Simulation summary

Compound	Symmetry	Case	Functional	Remark	Result
Rh2CaGeP(100) surface	I4mm	film thickness 8.0 Å	r²SCAN	-	work function 4.01 eV
Sn4Au4Cu3In(100) surface	C2/m	film thickness 19.9 Å	rev-vdW-DF2	-	density of states within about 0.2 eV of the Fermi level 0.335 states/eV per atom
KLiTlSb	R3m	(11-20) surface, 4.7 Å film	HSE	-	surface energy 0.29 J/m2
Rh2HfLa	P4/mmm	point defect v_Rh^0, 32-atom supercell	GGA-PBEsol	-	density of states within about 0.4 eV of the Fermi level 0.812 states/eV per atom
Pt4Zr3	R-3	point defect Pd_Pt (site 1 of 3), site fraction 1/16	HSE03	-	density of states within about 0.4 eV of the Fermi level 0.494 states/eV per atom
B20 GaPd	-	-	HISS	-	density of states within about 0.4 eV of the Fermi level 0.231 states/eV per atom
PdMnP	P31m	point defect P_Mn^0, 27-atom supercell	r²SCAN	-	mean outward shift of the defect site's first shell of neighbours 0.029 Å; largest shift of a host atom 0.348 Å
ordered Hf1.5Zr0.5BiP(11-20) surface	P3m1	film thickness 9.5 Å	r²SCAN	-	mean distance to the nearest neighbour 2.605 Å; distance between the film's outermost nuclei 8.544 Å; shortest distance between two atoms 2.456 Å
Sc4AsTe3(100) surface	I4/mmm	film thickness 14.2 Å	GGA-PBEsol	-	surface energy 0.44 J/m2
RuTaK2O6	Fm-3m	-	GGA-PBEsol	not the ground state	density of states within about 0.4 eV of the Fermi level 0.411 states/eV per atom; spin polarisation near the Fermi level 14.52 %; largest spin moment on one atom 0.819 μB
Tl2Pd3SeS	R3m	-	DFT-LDA	doubtful: it includes the strain energy of another functional's geometry	energy of mixing from Pd3Tl2Se2 and Pd3Tl2S2 in the R-3m structure 0.461 meV/atom
Ga2PtZr2	P4/mbm	-	GGA-PBEsol	without LO-TO splitting	highest zone-center phonon frequency 276 cm-1
Sr2PtH6	Cmce	(110) surface, 5.1 Å film	GGA-PBEsol	-	surface energy 0.68 J/m2
ordered Zr2Cu3Al0.5Ga0.5	Fmm2	-	r2SCAN-L	doubtful: it includes the strain energy of another functional's geometry	energy of mixing from Zr2Cu3Ga and Zr2Cu3Al in the Fmmm structure 0.873 meV/atom
Ta3WAl12	Immm	-	PET-OMAD-S (machine-learned potential)	-	transverse speed of sound in a polycrystal 3.363 km/s; elastic Debye temperature 447.1 K
Mo4HfSc	F-43m	point defect v_Sc^0, 24-atom supercell	HSE	-	density of states within about 0.4 eV of the Fermi level 0.775 states/eV per atom
AlCuPtMn(110) surface	F-43m	film thickness 10.6 Å	GGA-PBEsol	-	surface energy 1.66 J/m2
Zn3RhLa2	Pmm2	point defect Pt_Rh, site fraction 1/4	optB88-vdW	-	density of states within about 0.4 eV of the Fermi level 0.742 states/eV per atom
Bi4GaCa2	I4/mmm	point defect Bi_Ca^0, 28-atom supercell	GGA-PBEsol	-	density of states within about 0.4 eV of the Fermi level 0.424 states/eV per atom
Al2Ag3NiCu2	Pm	-	MACE-MPA-0 (machine-learned potential)	-	volume 14.7 Å³/atom
Nb2Hf2CN2(100) surface	Imm2	film thickness 11.0 Å	r²SCAN	-	mean distance to the nearest neighbour 2.152 Å; distance between the film's outermost nuclei 9.239 Å; shortest distance between two atoms 2.066 Å
Al2Ge2O7	P21/m	point defect Al_Ge^0 (site 1 of 2), 44-atom supercell	r²SCAN	-	net spin moment of the cell 1 μB; largest spin moment on one atom 0.426 μB
Ni3Hf4P8	P-4m2	point defect Te_P (site 3 of 4), x_Te = 6.25%	r2SCAN-L	-	density of states within about 0.4 eV of the Fermi level 0.452 states/eV per atom
ReTe2(001) surface	Pa-3	film thickness 9.8 Å	vdW-DF2	-	calculated band gap 0.00 eV